We ran r2SCAN+rVV10 on HfBr4 on amorphous SiO2 with 4.1 OH/nm² (coverage 0.69 per nm², intact) (remark: distant slab atoms move, so it may depend on the cell's size; one small patch, and a learned potential made the glass; the surface is metastable, as it has a lower form) and found that its deformation energy of the surface is 0.62 eV, its deformation energy of the adsorbate is 1.12 eV, its interaction energy of the deformed adsorbate and surface is -3.01 eV, its nonlocal dispersion term of the adsorption energy is -0.51 eV, its zero-point energy change on adsorption is 0.02 eV and its highest harmonic wavenumber of the adsorbate is 254 cm-1.

We ran optB88-vdW//rev-vdW-DF2 on the reaction TiI2* → TiI* + I* on Si/Ti-terminated C54-TiSi2(131) (axes a < b < c) (remark: this method puts whole depositions too far uphill) and found that its reaction energy (each species adsorbed separately) is 0.64 eV.

When the gas-phase dissociative ionization e⁻ + Mo(C6H6)(CO)2 → Mo(C6H6)(CO) + CO⁺ + 2 e⁻ is calculated with B2GP-PLYP-D3(BJ)//ωB97X-D3(BJ) (remark: not checked against measurements), the thermochemical threshold energy at 0 K is 16.21 eV.

When the reaction O-H* + HfCp(NMe2)3 → O-Hf(C5H5)(NMe2)2* + HNMe2 (HfCp(NMe2)3 = (cyclopentadienyl)tris(dimethylamido)hafnium) at a full inhibitor layer of pyrrole (bound by pyrrole + OH* → C4H4N* + H2O; 3.3 per nm²), less one molecule per cell, on a-HfO2 slab with 6.7 surface OH per nm² (1.19 nm² cell, gas at 10 Pa) is calculated with transition-state theory on HSE06-D3(BJ)//r2SCAN+rVV10 (remark: not checked against measurements; a spectator ligand has slipped on or left its metal; an unconfirmed saddle; one patch of a glass that a learned potential made; the separated products may be too high; with estimated vibrations), the log10 of the net rate per site in s⁻¹, ignoring competing reactions (150 °C) is -6.7, the log10 of the net rate per site in s⁻¹, ignoring competing reactions (250 °C) is -4.2 and the log10 of the net rate per site in s⁻¹, ignoring competing reactions (350 °C) is -4.4.

We ran DFT-PBEsol on wurtzite-type GaN with gadolinium substituted on 8.33% of the cation sites ((0001) film at +2% biaxial strain, one quasi-random Ga44Gd4N48 cell, uniform polarization reversal through the layered hexagonal structure) (remark: the same calculation in r2SCAN+rVV10 missed its lab check; real films switch at far lower fields) and found that its intrinsic coercive field from the path's steepest slope (forward) is 32.9 MV/cm and its intrinsic coercive field from the path's steepest slope (backward) is 32.9 MV/cm.

When Mo(321): CC(O)CCO* → 2 CCO* is calculated with harmonic transition-state theory on RPBE//rev-vdW-DF2, the log10 of the forward rate constant in s⁻¹ (200 °C) is 4.5, the log10 of the forward rate constant in s⁻¹ (300 °C) is 6.2, the log10 of the forward rate constant in s⁻¹ (400 °C) is 7.4 and the log10 of the backward rate constant in s⁻¹ (300 °C, per site at unit coverages) is 0.2.

We ran PBEsol with a finer k-mesh on r2SCAN+rVV10 geometries on a shorted capacitor of tetragonal (P4mm) BaTiO3 (001) between Ir-ended IrAl(001) electrodes (16 cation planes thick, ending in TiO2 below and BaO above, CsCl-type IrAl strained to fit the film, abrupt single-domain model) (remark: not checked against measurements; the electrode is strained by up to 6.2%) and found that its energy difference between the polarities (polarized up minus down) is -0.48 J/m².

When interstitial Ag in wurtzite ZnO in P63mc (in the lowest form on its migration path) is calculated with DFT (r2SCAN) (remark: a rival form or path lies close; not checked against measurements), the relaxation volume (charge +1, Fermi level at the valence band top) is 19.0 Å³ and the relaxation volume (charge +1, Fermi level at the conduction band bottom) is 20.7 Å³.